cubic magnesium oxide (100)/cubic ruthenium aluminide (100) junction
functional: r2SCAN+rVV10
remark: an idealized interface; this method failed its lab check
inverse interface capacitance (electronic and ionic response): -0.4 m²/F
interface contribution to EOT (relaxed ions): -0.1 Å

Fm-3m HfO2(110), distorted by relaxation, on Fm-3m Al(110)
functional: r2SCAN+rVV10
remark: it rests on a soft mode; an idealized interface; this method failed its lab check
inverse interface capacitance (electronic and ionic response): 1.2 m²/F
interface contribution to EOT (relaxed ions): 0.4 Å

hexagonal beryllium oxide (11-20)/cubic molybdenum(100) junction
functional: r2SCAN+rVV10
remark: an idealized interface; this method failed its lab check
inverse interface capacitance (electronic and ionic response): -0.8 m²/F
interface contribution to EOT (relaxed ions): -0.3 Å

P42/nmc ZrO2(001) on I4/mmm WSi2(001)
functional: r2SCAN+rVV10
remark: an idealized interface; this method failed its lab check
inverse interface capacitance (electronic and ionic response): 0.0 m²/F
interface contribution to EOT (relaxed ions): 0.0 Å

monoclinic yttrium orthosilicate (20-1)/cubic cobalt disilicide (111) junction
functional: r2SCAN+rVV10
remark: an idealized interface; this method failed its lab check
inverse interface capacitance (electronic and ionic response): 0.1 m²/F
interface contribution to EOT (relaxed ions): 0.0 Å

R-3c Al2O3(0001) on Fm-3m Ni(111)
functional: r2SCAN+rVV10
remark: an idealized interface; this method failed its lab check
inverse interface capacitance (electronic and ionic response): -3.1 m²/F
interface contribution to EOT (relaxed ions): -1.1 Å

epitaxial Ba$_{x}$Sr$_{1-x}$O (x = 0.75)/silicon(001) junction, with 6 added O atoms
functional: r2SCAN+rVV10
remark: it rests on a soft mode; an idealized interface; not checked against measurements
inverse interface capacitance (electronic and ionic response): 11.1 m²/F
interface contribution to EOT (relaxed ions): 3.8 Å

cubic zirconia(111) (distorted by relaxation)/tetragonal dimolybdenum nitride (001) junction
functional: r2SCAN+rVV10
remark: it rests on a soft mode; an idealized interface; this method failed its lab check
inverse interface capacitance (electronic and ionic response): -0.6 m²/F
interface contribution to EOT (relaxed ions): -0.2 Å

rhombohedral alumina(0001)/cubic ruthenium aluminide (111) junction
functional: r2SCAN+rVV10
remark: an idealized interface; this method failed its lab check
inverse interface capacitance (electronic and ionic response): -0.9 m²/F
interface contribution to EOT (relaxed ions): -0.3 Å

Ia-3 Lu2O3(110) on Pm-3m RuAl(110)
functional: r2SCAN+rVV10
remark: an idealized interface; this method failed its lab check
inverse interface capacitance (electronic and ionic response): 0.2 m²/F
interface contribution to EOT (relaxed ions): 0.1 Å

rhombohedral gallium oxide (0001)/cubic ruthenium aluminide (111) junction, which rearranged
functional: r2SCAN+rVV10
remark: carriers leaked into the film; an idealized interface; this method failed its lab check
inverse interface capacitance (electronic and ionic response): -0.8 m²/F
interface contribution to EOT (relaxed ions): -0.3 Å

Fd-3m MgAl2O4(100) on Pnma SrRuO3(010)
functional: r2SCAN+rVV10
remark: an idealized interface; this method failed its lab check
inverse interface capacitance (electronic and ionic response): 2.0 m²/F
interface contribution to EOT (relaxed ions): 0.7 Å

tetragonal hafnium silicate (101)/cubic cobalt disilicide (110) junction
functional: r2SCAN+rVV10
remark: an idealized interface; this method failed its lab check
inverse interface capacitance (electronic and ionic response): 1.3 m²/F
interface contribution to EOT (relaxed ions): 0.5 Å

P63mc BeO(10-10) on Fm-3m Ir(100)
functional: r2SCAN+rVV10
remark: an idealized interface; this method failed its lab check
inverse interface capacitance (electronic and ionic response): -0.8 m²/F
interface contribution to EOT (relaxed ions): -0.3 Å

cubic carbon(111)/cubic aluminum(111) junction
functional: r2SCAN+rVV10
remark: an idealized interface; this method failed its lab check
inverse interface capacitance (electronic and ionic response): -2.7 m²/F
interface contribution to EOT (relaxed ions): -0.9 Å

Fm-3m SrF2(111) on Pm-3m NiAl(111)
functional: r2SCAN+rVV10
remark: an idealized interface; this method failed its lab check
inverse interface capacitance (electronic and ionic response): -0.3 m²/F
interface contribution to EOT (relaxed ions): -0.1 Å